Simulation summary

Compound	Space group	Case	Theory	Remark	Surface energy [J/m²]
ZrIr2Zn	Fm-3m	(110) surface, 6.6 Å film	DFT-HSE06	doubtful: it includes the strain energy of another functional's geometry	2.28
Cu2SnS3	Cmc2_1, #36	(110)-oriented surface, 11.4 Å thick layer	PBEsol+D3(BJ)	doubtful: it includes the strain energy of another functional's geometry	0.84
IrIn	C2/m, #12	(010)-oriented surface, 6.7 Å thick layer	DFT-HSE06	doubtful: it includes the strain energy of another functional's geometry	1.37
Mg2ScSn3	Cmmm	(010) surface, 21.4 Å film	PET-OMat-S (machine-learned potential)	-	0.47
CoNiSi2	P2_1, #4	(001)-oriented surface, 8.8 Å thick layer	MACE-MPA-0 (machine-learned potential)	-	1.46
RhCu	I41/amd	(001) surface, 11.1 Å film	DFT-PBEsol	-	2.43
Rh7Pt2	P-31m, #162	(0001)-oriented surface, 19.8 Å thick layer	DFT-PBEsol	-	2.56
Ba6Mg2In	Fmmm, #69	(100)-oriented surface, 9.1 Å thick layer	DFT-HSE06	doubtful: it includes the strain energy of another functional's geometry	0.36
Si3C2Ge	Pmn2_1, #31	(110)-oriented surface, 8.9 Å thick layer	PET-OMat-S (machine-learned potential)	-	1.48
Zr2Ni2Sn	P4_2/mnm, #136	(100)-oriented surface, 3.5 Å thick layer	SOGGA	doubtful: it includes the strain energy of another functional's geometry	2.16
Ag4In	R-3m, #166	(10-11)-oriented surface, 7.7 Å thick layer	r2SCAN+SOC	doubtful: it includes the strain energy of another functional's geometry	0.69
PdAu3Sn6	P3m1, #156	(11-20)-oriented surface, 9.0 Å thick layer	DFT-HSE06	doubtful: it includes the strain energy of another functional's geometry	0.56